## VTaNbC3 (I4mm), (110) surface, 6.5 Å film
vdW-DF2 results
calculated band gap: 0.0 eV

## Tl4C2Se5S (#1)
revPBE0 results
calculated band gap: 2.8 eV

## BaCu2Al, (10-10) surface slab, around 7 Å in thickness, indices relative to the ordered structure's axes
HSE06 results
calculated band gap: 0.0 eV

## CaPdBi (#62), (1 0 0) face, film thickness 7.4 Å
HSE06 results
calculated band gap: 0.0 eV

## Sc3InSi4O14 (#166)
HSE06 results
calculated band gap: 4.8 eV

## AlSb (Cm), (010) surface, 6.4 Å film
HISS results
calculated band gap: 0.0 eV
measured: bulk AlSb (phase not stated): band gap = 1.6 eV (indirect, conduction minimum at X)

## YScIn2N4 (P21/m), (010) surface, 8.3 Å film
HSE06 results
calculated band gap: 0.9 eV

## Mg2MnPd3 (#164)
HSE06 results
remark: not the ground state
calculated band gap: 0.0 eV

## Tl6SePo2 (#12), (0 0 1) face, film thickness 8.2 Å
PBEsol results
remark: doubtful: the gap is so narrow that the bands may be crossed or inverted
calculated band gap: 0.1 eV

## Sr2AuN (P21/m), (010) surface, 7.8 Å film
LDA results
remark: doubtful: the gap is so narrow that the bands may be crossed or inverted
calculated band gap: 0.0 eV

## CuAgPbTe3 (#1)
PBEsol results
calculated band gap: 0.0 eV

## LaRhSi2 (#63), (0 0 1) face, film thickness 4.2 Å
HSE12s+SOC results
calculated band gap: 0.0 eV
measured: bulk LaRhSi2 (oC16 (CeNiSi2 type), Cmcm): band gap = 0 eV (a metal, no gap)